{"compound": "NbNi2Ti", "space_group": "P4/mmm, tetragonal", "method": "r2SCAN", "Re(ε) at 633 nm": -2.5, "imaginary dielectric function ε2(633 nm)": 14}
{"compound": "InNi4Sn3Y2", "space_group": "P-4m2, tetragonal", "method": "r2SCAN", "heat of formation [eV per atom]": -0.49}
{"compound": "LaPRu", "space_group": "P2_13, cubic", "method": "r2SCAN", "ε″ (interband, 3 eV)": 12, "ε″ (interband, 5 eV)": 7.9}
{"compound": "Ca7Mn7O24SrTi", "space_group": "R3m, rhombohedral", "method": "r2SCAN+U", "mean Bader atomic volume of strontium [Å³]": 14.5, "mean Bader atomic volume of calcium [Å³]": 11.5, "mean Bader atomic volume of manganese [Å³]": 6.3, "mean Bader atomic volume of titanium [Å³]": 6.3, "mean Bader atomic volume of oxygen [Å³]": 11.6}
{"compound": "N2SY4Zn", "space_group": "P-6m2, hexagonal", "method": "r2SCAN", "zz component of the Zn electric-field-gradient tensor in its principal axis system [×10²¹ V/m²]": -8.91, "ηQ(Zn)": 0.00, "magnitude of the Zn quadrupole coupling constant [MHz]": 26.3, "highest-frequency Zn NQR line [MHz]": 7.88, "zz component of the N electric-field-gradient tensor in its principal axis system [×10²¹ V/m²]": 0.06, "ηQ(N)": 0.00}
{"compound": "Se2SnSr", "space_group": "Pmn2_1, orthorhombic", "method": "r2SCAN+rVV10", "mean Bader atomic volume of strontium [Å³]": 19.3, "mean Bader atomic volume of tin [Å³]": 25.2, "mean Bader atomic volume of selenium [Å³]": 36.0}
{"compound": "Al5IrLa", "space_group": "P4/mmm, tetragonal", "method": "r2SCAN", "unscreened Drude plasma energy [eV]": 4.59, "minimum Drude plasma frequency over polarization directions [eV]": 2.88, "lowest plasmon energy ħω_pl [eV]": 15.26, "−ε′/ε″ (633 nm)": 0.01, "solar absorptance αs (opaque) [%]": 44, "T_vis of a 10 nm film [%]": 28}
{"compound": "CeLi2O2PrSe2", "space_group": "P4mm, tetragonal", "method": "r2SCAN shifted to the HSE06 gap", "refractive index n (λ → ∞)": 2.11, "ion-clamped dielectric constant": 4.44, "refractive index at 589 nm": 2.16, "long-wavelength birefringence": 0.067, "birefringence at 589 nm": 0.075, "Abbe number Vd": 25}
{"compound": "MnNbSi", "space_group": "P4/nmm, tetragonal", "method": "r2SCAN", "mean ε2 over 800–2500 nm (interband only, no Drude term)": 38}
{"compound": "TlFe2AuI8", "space_group": "C2/m", "method": "r2SCAN+U+rVV10", "electron occupation of the 6s subshell per thallium atom": 2.0, "centroid of the occupied Tl 6s PDOS (E_VBM = 0) [eV]": -4.61, "electron occupation of the 6p subshell per thallium atom": 0.9, "electron occupation of the 3d subshell per iron atom": 6.1, "centroid of the occupied Fe 3d PDOS (E_VBM = 0) [eV]": -5.84, "electron occupation of the 5d subshell per gold atom": 9.7}
{"compound": "AgCuHgS4Si", "space_group": "I-4, tetragonal", "method": "r2SCAN shifted to the HSE06 gap", "refractive index perpendicular to the c axis at 589 nm": 3.02, "c-axis refractive index at 589 nm": 2.82}
{"compound": "TlPb3Br7", "space_group": "C2/m", "method": "r2SCAN+rVV10", "average volume per atom [Å³ per atom]": 33.1}
{"compound": "Br7Cs3Th", "space_group": "Cm, monoclinic", "method": "r2SCAN+rVV10", "electron occupation of the 5p subshell per cesium atom": 6.0, "centroid of the occupied Cs 5p PDOS (E_VBM = 0) [eV]": -7.04, "electron occupation of the 6d subshell per thorium atom": 2.1, "electron occupation of the 5f subshell per thorium atom": 0.6, "centroid of the occupied Th 5f PDOS (E_VBM = 0) [eV]": -1.37, "electron occupation of the 4p subshell per bromine atom": 5.5}
{"compound": "Au2IrTi2", "space_group": "Cmmm, orthorhombic", "method": "r2SCAN", "Ti–Ir nearest-neighbor distance [Å]": 2.69, "Ti–Au nearest-neighbor distance [Å]": 2.84}
{"compound": "AgGeY", "space_group": "F-43m, cubic", "method": "r2SCAN", "heat of formation [eV per atom]": -0.51}
{"compound": "Y2AsSe", "space_group": "I41/amd", "method": "r2SCAN", "N(EF) [per eV per atom]": 0.33}